First-principles data

the study of adsorption in HSE06 (starting from r2SCAN's structures) predicts that the (001) surface plane of potassium iron fluoride K2FeF5 (space group #62) has an adsorption energy E_ads of CO calculated with the HSE06 hybrid functional of -0.09 eV.
the study of adsorption in HSE06 (starting from r2SCAN's structures) predicts that the (10-2) surface plane of calcium iron fluoride CaFeF5 (space group #14) has an adsorption energy E_ads of CO calculated with the HSE06 hybrid functional of -0.36 eV.